crystal  space group  method  small-sphere absorption in water over the 400–700 nm range [μm²/μm³]  small-sphere absorption in water over the 700–1350 nm range [μm²/μm³]
LaYNi₂Ga₂  P3̄m1  r2SCAN  23  6.0